Simulation summary

According to vdW-DF-cx, ZrNb2Ti3Ge2Si (space group Amm2) (-1.2% biaxial strain in the (010) plane) has a density of states within about 0.2 eV of the Fermi level of 0.357 states/eV per atom.